## OH adlayer on the Mo(110) surface, 1.12 nm² cell
RPBE//rev-vdW-DF2 results
remark: at best metastable in rev-vdW-DF2
mean formation energy per adsorbate at 15.2 per nm², against H2O(g) and H2(g): -0.50 eV

## adlayer of IrCp on Ir(211), 1.82 nm² cell
rev-vdW-DF2 results
remark: not checked against measurements; a forced packing, past saturation
mean formation energy per adsorbate at 4.9 per nm², against Ir(s), CH4(g) and H2(g): 5.33 eV

## adlayer of NiCp on Si-terminated NiSi2(111), 1.15 nm² cell
r2SCAN+rVV10//rev-vdW-DF2 results
remark: not checked against measurements; may be too high, as it was run without spin
mean formation energy per adsorbate at 0.9 per nm², against Ni(s), CH4(g) and H2(g): 5.27 eV
mean formation energy per adsorbate at 1.7 per nm², against Ni(s), CH4(g) and H2(g): 5.22 eV
mean formation energy per adsorbate at 2.6 per nm², against Ni(s), CH4(g) and H2(g): 5.21 eV
mean formation energy per adsorbate at 3.5 per nm², against Ni(s), CH4(g) and H2(g): 5.59 eV
mean formation energy per adsorbate at 5.2 per nm², against Ni(s), CH4(g) and H2(g): 6.60 eV

## atomic O adlayer on Si-terminated Mo5Si3(110), 1.01 nm² cell
rev-vdW-DF2 results
remark: not checked against measurements; lies above a mixture of thinner and denser layers in rev-vdW-DF2
adlayer formation energy per adsorbate at 11.9/nm², with gas-phase O2 as the reference state: -3.41 eV

## atomic Cl adlayer on Co/Si-terminated CoSi2(110), 1.21 nm² cell
rev-vdW-DF2 results
remark: not checked against measurements; lies above a mixture of thinner and denser layers in rev-vdW-DF2
adlayer formation energy per adsorbate at 12.4/nm², with gas-phase Cl2 as the reference state: -1.36 eV

## an adlayer of SiCl on Si-terminated tetragonal MoSi2(112), 1.24 nm² cell
rev-vdW-DF2 results
remark: not checked against measurements
ΔE_f per adsorbate at θ = 0.8 nm⁻² (ref. SiH4(g), HCl(g), H2(g)): -1.10 eV
ΔE_f per adsorbate at θ = 9.7 nm⁻² (ref. SiH4(g), HCl(g), H2(g)): -1.09 eV

## an adlayer of OH on Si-terminated IrSi(011) (axes b < a < c), 1.57 nm² cell
rev-vdW-DF2 results
remark: not checked against measurements
mean formation energy per adsorbate at 0.6 per nm², against H2O(g) and H2(g): -1.25 eV
mean formation energy per adsorbate at 2.5 per nm², against H2O(g) and H2(g): -1.28 eV
mean formation energy per adsorbate at 5.1 per nm², against H2O(g) and H2(g): -1.31 eV
mean formation energy per adsorbate at 5.7 per nm², against H2O(g) and H2(g): -1.17 eV

## an adlayer of atomic F on Al/Rh-terminated RhAl(110), 1.01 nm² cell
RPBE//rev-vdW-DF2 results
remark: not checked against measurements; the surface itself rearranges; may be far too high, as forms that rebuild the surface were set aside
adlayer formation energy per adsorbate at 11.9/nm², with gas-phase F2 as the reference state: -3.20 eV